When cubic Cs2PtCl6(110)/post-perovskite CaPtO3(110) is calculated with r2SCAN+rVV10 with HSE06 band edges, the valence offset (film less substrate) is -1.58 eV and the conduction offset (film less substrate) is -1.54 eV.

When P4/nmm PbClF(001) on I41/amd YPO4(110) is calculated with r2SCAN+rVV10 with HSE06 band edges, the valence offset (film less substrate) is 0.755 eV and the conduction offset (film less substrate) is -2.83 eV.

When the rhombohedral NaBiO<sub>3</sub>(0001)/hexagonal MoSe<sub>2</sub>(0001) heterojunction is calculated with r2SCAN+rVV10 with HSE06 band edges, the valence offset (film less substrate) is -2.25 eV and the conduction offset (film less substrate) is -1.02 eV.

When the hexagonal Na<sub>3</sub>Sb(10-10)/rhombohedral MgCN<sub>2</sub>(01-12) heterojunction is calculated with r2SCAN+rVV10 with HSE06 band edges, the valence offset (film less substrate) is 2.99 eV and the conduction offset (film less substrate) is -1.15 eV.

We ran r2SCAN+rVV10 with HSE06 band edges on the cubic SrS(100)/cubic CuI(100) heterojunction and found that its valence offset (film less substrate) is -1.03 eV and its conduction offset (film less substrate) is -0.169 eV.

When the cubic BaZrO<sub>3</sub>(110)/hexagonal CaTa<sub>4</sub>O<sub>11</sub>(10-12) heterojunction is calculated with r2SCAN+rVV10 with HSE06 band edges, the valence offset (film less substrate) is 0.187 eV and the conduction offset (film less substrate) is -0.0862 eV.

When Cmcm Sr2Ta2O7(010) on Pm-3m SrTiO3(100), fit 2 is calculated with r2SCAN+rVV10 with HSE06 band edges, the valence offset (film less substrate) is -0.869 eV and the conduction offset (film less substrate) is 0.153 eV.

When the rhombohedral YOF(0001)/hexagonal MoS<sub>2</sub>(0001) heterojunction is calculated with r2SCAN+rVV10 with HSE06 band edges, the valence offset (film less substrate) is -1.99 eV and the conduction offset (film less substrate) is 3.22 eV.

When the cubic SrS(100)/cubic SnF<sub>3</sub>(100) heterojunction is calculated with r2SCAN+rVV10 with HSE06 band edges, the valence offset (film less substrate) is 0.904 eV and the conduction offset (film less substrate) is 0.350 eV.

When the trigonal ZrS<sub>2</sub>(0001)/cubic AlP(110) heterojunction is calculated with r2SCAN+rVV10 with HSE06 band edges, the valence offset (film less substrate) is -0.462 eV and the conduction offset (film less substrate) is -1.06 eV.

We ran r2SCAN+rVV10 with HSE06 band edges on P4/nmm PrSF(001) on Fd-3m Si(100), fit 3 (remark: 4f levels left out) and found that its valence offset (film less substrate) is -1.67 eV and its conduction offset (film less substrate) is -0.712 eV.

When the hexagonal ZnO(11-20)/chalcopyrite CaGeN<sub>2</sub>(001) heterojunction is calculated with r2SCAN+rVV10 with HSE06 band edges, the valence offset (film less substrate) is -0.169 eV and the conduction offset (film less substrate) is -1.66 eV.